Calculated properties

Ti5Ta5Si6 [Amm2], neutral Ti-on-Ta antisite (next to 5 Si, 6 Ta and 4 Ti), 32-atom cell
functional: HSEsol
electronic DOS in a window of about ±0.4 eV centered on the Fermi energy: 0.532 states/eV per atom

CdHg2Zn2Se5 [Imm2], (010) surface, 6.3 Å film
functional: HSE
γ_surf: 0.29 J m⁻²

Ta2Te3 [C2/m, no. 12], two-dimensional structure, 1 monolayer
functional: GGA-PBEsol
calculated bandgap energy: 0.00 eV

Hf3Ni2Ge3 [Cmcm]
functional: GGA-PBEsol
electronic DOS in a window of about ±0.4 eV centered on the Fermi energy: 0.536 states/eV per atom
polycrystalline shear modulus in the Voigt-Reuss-Hill approximation: 86.27 GPa
Young's modulus (Voigt–Reuss–Hill average): 221.0 GPa
Poisson's ratio (Voigt–Reuss–Hill average): 0.281

ordered Zr0.5Ti0.5MoSi2 [Pmm2, no. 25], substitutional Ta on the Zr site (Ta_Zr), site fraction 1/4
functional: GGA-PBEsol
electronic DOS in a window of about ±0.4 eV centered on the Fermi energy: 0.582 states/eV per atom

SnTi2N [P63/mmc, no. 194]
functional: GGA-PBEsol
lowest zone-center optical phonon frequency (negative if imaginary): 70.40 cm⁻¹

AlB2-type MgB2 [P6/mmm], Sn substituting for Mg, 1 in 24
functional: SevenNet-l3i5 (machine-learned potential)
ΔE_sub: 1.49 eV

PdPtHf4 [P4/mmm, no. 123]
functional: HSE
electronic DOS in a window of about ±0.4 eV centered on the Fermi energy: 0.484 states/eV per atom

Pt2HfS3Se3 [Cm, no. 8]
functional: SCAN+rVV10
effective mass of electrons: 0.47 m0

hcp Ru [P63/mmc], Ir substituting for Ru, 1 in 36
functional: GGA-PBEsol
electronic DOS in a window of about ±0.4 eV centered on the Fermi energy: 0.769 states/eV per atom

AlB2N3 [Pm, no. 6], neutral N self-interstitial (N_i), 48 atoms/cell
functional: DSH
remark: doubtful
calculated maximum bandgap in the neighbourhood of the Fermi energy: 3.817 eV

HgBe3S4 [P-43m, no. 215]
functional: MACE-MPA-0 (machine-learned potential)
E_form: -0.71 eV per atom

Ru5Ta2As(1 0 0) surface [Pbam, no. 55], 13.5 Å slab
functional: r2SCAN+D3(BJ)-ATM
calculated bandgap energy: 0.00 eV

LuH2O2Cl [P21/m, no. 11], neutral Lu vacancy defect (v_Lu), 24 atoms/cell
functional: WC
total spin magnetic moment of the cell: 3 μ_B
maximum site-projected spin moment: 1.204 μ_B

TaNbCr3Co [P2/m]
functional: r²SCAN
net magnetic moment μ: 0.56 μB per atom

hcp nickel, substitutional Al dopant (Al_Ni), site fraction 1/36
functional: GGA-PBEsol
electronic DOS in a window of about ±0.4 eV centered on the Fermi energy: 1.572 states/eV per atom
spin polarization near E_F: -65.87 %
maximum site-projected spin moment: 0.682 μ_B

Ag4Mg6Ba [P-6m2, no. 187], substitutional Ca on the Mg site (Ca_Mg) (11-fold site), site fraction 1/18
functional: r²SCAN
electronic DOS in a window of about ±0.4 eV centered on the Fermi energy: 0.511 states/eV per atom

ZnRh3La2 [R-3m, no. 166], substitutional In on the Zn site (In_Zn), site fraction 1/4
functional: optB88-vdW
electronic DOS in a window of about ±0.4 eV centered on the Fermi energy: 0.475 states/eV per atom

Mn2SSe2 [R-3m, no. 166], two-dimensional structure, thickness of 2 layers
functional: r2SCAN+rVV10
work function: 5.66 eV

ZnRuSc4 [P4/mmm, no. 123]
functional: GGA-PBEsol
elastic stiffness coefficient c44: 49.84 GPa
Poisson's ratio (Voigt–Reuss–Hill average): 0.261
longitudinal sound speed in the polycrystalline material: 5.322 km/s
shear sound speed (polycrystalline): 3.026 km/s
Θ_D (elastic): 371.3 K

copper gallium oxide [Cmcm, no. 63]
functional: r²SCAN
remark: doubtful: two programs disagree under PBEsol
directional harmonic mean hole mass ⟨1/m_h*⟩⁻¹: 3.580 m0

lanthanum yttrium oxide(10-11) surface [P6/mmm, no. 191], 16.2 Å slab
functional: r²SCAN
conduction band minimum below the vacuum level: 1.58 eV

wurtzite gallium phosphide [P63mc, no. 186], substitutional Ta on the Ga site (Ta_Ga), site fraction 1/18
functional: GGA-PBEsol
ΔE_sub: 2.31 eV

CuNiSb2(10-10) surface [P-3m1, no. 164], 10.5 Å slab
functional: GGA-PBEsol
γ_surf: 0.86 J m⁻²